First-principles data

| crystal | theory | remark | result |
|---|---|---|---|
| amorphous Al0.7P0.3O1.8 on GaN | r2SCAN with hybrid band edges | a learned potential made the glass; this method failed a lab check: barrier for electrons | electron barrier 3.32 eV |
| Cd (0001) (P6_3/mmc)/BAs (111)A (F-43m) interface, fit 3 | r2SCAN+rVV10 with HSE06 band edges | this method failed a lab check: a barrier's change between two metals on one substrate | electron barrier 1.34 eV; hole barrier 0.413 eV |
| V3Sn (100) (Pm-3n)/AlN (10-10) (P6_3mc) interface | r2SCAN+rVV10 with HSE06 band edges | this method failed a lab check: a barrier's change between two metals on one substrate | electron barrier 2.13 eV; hole barrier 3.52 eV |
| TiN(001) on La2SiO5(100) (X1 oxyorthosilicate structure) | r2SCAN+rVV10 with HSE06 band edges | - | electron barrier 1.75 eV |